DFT results

formula	space group	case	functional	remark	result
zinc thioaluminate (ZnAl₂S₄)	Fd3̄m	(3 1 1) facet, a half-occupied layer of Al termination above 3 S, from the bulk band edges	DFT-HSE06	-	CBM depth below vacuum 3.79 eV
Ge3 Mo5	I4/mcm	dilute-limit P incorporation	DFT-r2SCAN	it replaces Ge; with a chemical potential of -0.14 eV for the replaced atom	dissolution energy from the elemental solute -0.67 eV
Ba1 Bi2 O4	C2/m	neutral V_O, 4i, frac. coords. 0.2 0 0.84, μ_O at the O-rich limit	r²SCAN+rVV10	-	formation energy before geometry optimization 4.04 eV; total magnetic moment change ΔM 0.0 μ_B
Ca2IrO4	Cmmm	(010) surface, ending in IrO2 over O	DFT-r2SCAN	-	vacuum work function 5.21 eV
Mg2 Te3 Zn1	Cc	F_Te, Wyckoff site 4a, (x, y, z) = (0.38, 0.08, 0.14), atomic chemical potentials minimizing the defect formation energy	r²SCAN+rVV10 with HSE06 band edges	-	ΔEf(q = +1) with the Fermi energy at the VBM 0.36 eV; ΔEf(q = -1) with the Fermi energy at the VBM 4.00 eV; ΔEf(q = -2) with the Fermi energy at the VBM 7.14 eV; ΔEf(q = -3) with the Fermi energy at the VBM 10.16 eV
m-hafnium oxide	-	N_O–Y_Hf pair	DFT-HSE06	-	μ_spin(q = +4) 0 μ_B; μ_spin(q = +3) 1 μ_B; μ_spin(q = -2) 0 μ_B
Mg3 N4 W1	Pmn2₁	Wᵢ	r²SCAN with HSE06 band edges	-	double donor level (1+/2+) above Ev 2.68 eV; double donor level (1+/2+) below Ec 2.15 eV; donor level (0/1+) above Ev 3.34 eV; donor level (0/1+) below Ec 1.49 eV; acceptor level (1-/0) above Ev 3.65 eV; acceptor level (1-/0) below Ec 1.17 eV
CrAs	P63/mmc	-	DFT-r2SCAN	-	ΔHf -0.40 eV/atom
Ca2 I1 N1 (101̄0)	P6₃/mmc	I (out of Ca₂I) termination above 2 Ca (out of Ca₂I) and 2 N, from the bulk band edges	DFT-r2SCAN	-	CBM depth below vacuum 2.79 eV
LaNiB3O7	Cmme	(110) surface, ending in half a plane of BO over O	r²SCAN+U	-	computed surface gap 3.33 eV
Y₀.₅Bi₁.₅Ir₂O₇	Fd3̄m	randomly substituted solid solution	DFT-r2SCAN	-	ΔHf -1.42 eV/atom
tin telluride (SnTe)	Pnma	O_Te, in the growth regime where the defect forms most readily	r²SCAN+rVV10 with HSE06 band edges	-	ΔEf(q = 0) with the Fermi energy at the VBM 1.10 eV; ΔEf(q = -2) with the Fermi energy at the VBM 2.64 eV
yttrium fluoroselenide (YSeF)	P2₁/m	V_Se, Wyckoff 2e, x = 0.16, y = 0.25, z = 0.99	r²SCAN with HSE06 band edges	further charges may be stable	zero-phonon line for hole capture in charge state +1 2.21 eV; lattice relaxation energy for hole capture by the +1 charge state 0.78 eV; average phonon energy ⟨ħω⟩ for hole trapping at a defect of charge +1 25 meV; lower limit on the Huang–Rhys factor for hole capture by a center of charge +1 30.9; classical barrier height Eb for nonradiative h⁺ capture at q = +1 0.67 eV; PL band maximum ħω_max for radiative capture of a VBM hole in charge state +1 1.44 eV
Ba1 P2 Zn2 (1 0 3)	I4/mmm	Zn termination above P	DFT-r2SCAN	-	outward displacement of the outermost Zn atoms relative to the slab centre -0.25 Å
topaz-type Al₂GeO₄F₂	-	S_F	DFT-HSE06	further charges may be stable	transition level (1+/3+) above Ev 1.60 eV; transition level (1+/3+) below Ec 4.87 eV; donor level (0/1+) above Ev 2.47 eV; donor level (0/1+) below Ec 3.99 eV; acceptor level (1-/0) above Ev 3.84 eV; acceptor level (1-/0) below Ec 2.63 eV
MgTeO4	P2/c	interstitial Mg	DD-RSH-CAM	further charges may be stable	transition level (0/2+) above Ev 4.10 eV; transition level (0/2+) below Ec 1.23 eV
B2 C1 Ir2 La1 (1 1 0)	I4/mmm	2 Ir termination above LaB₂C and, on the other side, LaB₂C termination above 2 Ir	DFT-r2SCAN	-	average surface energy 1.71 J m⁻²; mean direction-averaged surface stress (tensile positive) 1.3 N/m
O11 Se2 V2	C2/c	C_O, 8f position, fractional coordinates 0.24, 0.15, 0.28, with the compound's decomposition products as reservoirs	r²SCAN with HSE06 band edges	further charges may be stable	ΔEf(q = +3) with the Fermi energy at the VBM -2.07 eV; ΔEf(q = +2) with the Fermi energy at the VBM -1.06 eV; ΔEf(q = +1) with the Fermi energy at the VBM 1.40 eV
V2O5	Cc	Er on V's site, site 4a at 0 0.13 0	r²SCAN with HSE06 band edges	-	number of unpaired non-4f electrons (q = +4) 2; number of unpaired non-4f electrons (q = +3) 1; number of unpaired non-4f electrons (q = +2) 0.00; number of unpaired non-4f electrons (q = -2) 0.00
Co1 H5 Zr2 (2 1 1)	P4/ncc	H termination above H and H	DFT-r2SCAN	-	on-site magnetic moment μ of the outermost Co atoms 1.35 μ_B
Ba1 Sb2 Se4	P2₁/c	V_Sb, Wyckoff site 4e at 0.4, 0.03, 0.59, growth conditions giving the lowest defect formation energy	r²SCAN+rVV10 with HSE06 band edges	-	ΔEf(q = +1) with the Fermi energy at the VBM 0.52 eV; ΔEf(q = -1) with the Fermi energy at the VBM 1.43 eV; ΔEf(q = -3) with the Fermi energy at the VBM 2.87 eV
Bi7 Nb3 O18	P1	-	DFT-r2SCAN	-	computed band gap 2.50 eV
B3 O9 Rb1 Zn4	P2/c	Si_B, 4g (0.19, 0.15, 0.95), in the defect's most favourable growth limit	r²SCAN with HSE06 band edges	further charges may be stable	ΔHf (EF = E_VBM + Eg/2) 0.57 eV
AsTeSe4	C2/m	-	r²SCAN+rVV10	-	D(EF) with spin-orbit interaction 0.45 per eV per atom